DFT results

MACE-MPA-0 (machine-learned potential) predicts that Lu3ScGe4 (Cm) (-1% biaxial strain in the (010) plane) has an E_strain of 2.213 meV atom⁻¹ and a mean in-plane stress σ∥ (positive = tensile) of -1.718 GPa.